Calculations on an O atom (bonded to 2 Ga and 1 Zn; 3.51 Å from the defect) at an O vacancy holding two H (charge +2; as one H on metal and a hydroxyl; the missing O was bonded to 2 Ga and 1 Zn; nearest metals Ga at 1.8 Å, Ga at 1.9 Å, Zn at 2.5 Å, Zn at 3.9 Å and Ga at 3.9 Å) in amorphous InGaZnO4 (a-InGaZnO4) with HSE06 on r2SCAN geometries (remark: such values missed their lab check; a learned potential made the glass) yield a nuclear quadrupole coupling constant C_Q of ¹⁷O of 5.00 MHz.